glassy InGaZnO4, Ga atom (bonded to 4 O; 2.60 Å from the defect) at an O vacancy (charge 0; the missing O was bonded to 1 In, 1 Ga and 1 Zn; nearest metals Zn at 1.6 Å, Ga at 1.9 Å, In at 1.9 Å, Ga at 2.6 Å and Ga at 3.0 Å) | LAK on r2SCAN geometries (remark: such values missed their lab check; a learned potential made the glass; the sign means little, as η is near 1) | nuclear quadrupole coupling constant C_Q of ⁷¹Ga -16.7 MHz